Simulation summary

- Al₄PAs₂Sb [I-42m], ε = +3% along [100], all other strain components zero: SCAN calculated band gap 1.39 eV
- Ti₂PdAu [Fm-3m]: HSE06 calculated band gap 0.00 eV
- MgBe₂As₂ [P-3m1]: GW (G0W0 from r2SCAN) calculated band gap 1.17 eV
- SrLuZn₂Si₂ [P-3m1], lattice parameters set to SrLaZn₂Si₂ values: HSE12s calculated band gap 0.00 eV
- GeSe2 [I-42d], -1.5% biaxial strain in the (110) plane: PBEsol calculated band gap 1.31 eV; vs measured: unstrained GeSe2 (amorphous): optical gap 2.25 eV
- Mg₂BiSbO₆ [R-3]: HSE06 calculated band gap 3.85 eV
- LaRu₂RhB₂ [Cmmm], lattice parameters set to YRu₂RhB₂ values: HSE06 calculated band gap 0.00 eV
- MgHfN2 [I41/amd]: LDA (VWN) calculated band gap 0.63 eV
- NiSbO₂ [C222₁], +3% [100] uniaxial strain: PBEsol calculated band gap 0.00 eV
- GaB₃As₂BiSb [Cm]: HSE06 calculated band gap 0.00 eV
- SiGe₂S₆ [Fdd2]: RS-DDH calculated band gap 4.05 eV
- LiSiNO [Pmmn]: QSGW calculated band gap 6.91 eV